Calculations on the (0 0 1) surface of tetragonal Zr$_{2}$TiO$_{6}$ in P4$_{2}$/mnm (14.1 Å film) with SevenNet-l3i5+D3(BJ) (machine-learned potential) yield a surface energy per unit area of 2.0 J m⁻². With HISS, we obtain for monoclinic Ge$_{4}$Si$_{9}$C in Cm (remark: doubtful) a calculated band gap of 0.5 eV. With EAM (force field), we obtain for the (1 1 0) surface of cubic Ti$_{2}$CoCu in Fm$\bar{3}$m (6.3 Å film) a surface energy per unit area of 1.6 J m⁻². With r2SCAN+SOC, we obtain for neutral v$_{Ir}$ in orthorhombic Sc$_{2}$IrPt in Cmmm (32-atom cell, from the pure elements) (remark: doubtful: it includes the strain energy of another functional's geometry) a formation energy E$_{f}$ of 1.6 eV. Calculations on the (1 0 0) surface of orthorhombic Ge$_{3}$C in Imm2 (9.3 Å film) with HSE06 (remark: doubtful: it includes the strain energy of another functional's geometry) yield a surface energy per unit area of 0.0 J m⁻². With PBEsol, we obtain for tetragonal Ba$_{2}$SrMnSO$_{5}$ in I4mm a mass density of 5.043 g/cm3, an average distance from each atom to its closest neighbor of 2.122 Å, an a of 5.951 Å, a lattice parameter c of 9.841 Å, an avg. NN distance (O) of 1.807 Å and an avg. NN distance (S) of 2.652 Å. Calculations on the (0 0 1) surface of monoclinic CsInBr$_{2}$ in C2/c (6.7 Å film) with PBEsol yield an E$_{vac}$ − E$_{VBM}$ of 4.4 eV. With HSE06, we obtain for Zr substituting for Hf (10-fold site) in HfNiSi in R-3m (8.33% Zr) (remark: doubtful: the cells may differ in a second way, such as a distortion that only some of them made, so their differences needn't come from the stated change) an a of 4.098 Å and a lattice parameter c of 40.28 Å. With r2SCAN, we obtain for Zr2Nb2CN3 in R3m a density of states within about 0.2 eV of the Fermi energy of 0.316 states/eV per atom. With HSE06, we obtain for the (1 0 0) surface of orthorhombic Bi$_{3}$InSe$_{6}$ in Cmc2$_{1}$ (11.5 Å film) an E$_{vac}$ − E$_{VBM}$ of 5.6 eV. Calculations on S$_{N}$ in orthorhombic GaAlNP in Pmc2$_{1}$ (1 in 8) with WC yield a calculated widest band gap in the vicinity of the Fermi level of 0.356 eV and a calculated gap between the highest occupied and lowest unoccupied levels of 0.000 eV. With r2SCAN+rVV10, we obtain for Pt$_{Ru}$ in hexagonal Mg$_{3}$Ru$_{2}$Ga$_{3}$ in P$\bar{6}$2m (1 in 6) a density of states within about 0.4 eV of the Fermi energy of 0.436 states/eV per atom.